Computed values

formula, case, theory, remark, transition level above valence band of bixbyite In2O3 (+2/+1) [eV], transition level above valence band of bixbyite In2O3 (+2/0) [eV]
O vacancy in the near-interface region of amorphous Al2O3 on (001)-oriented bixbyite In2O3, "4.1 Å deep in the a-Al2O3 layer measured from interface 2, bonded to 3 Al", TASK, one site in one model; one charge is only metastable; a nearby site is lower; a lower state of another sort isn't counted; not converged with the cell's size; a lower structure may be missing; the same calculation in HSE06 missed its lab check, 4.44, 3.89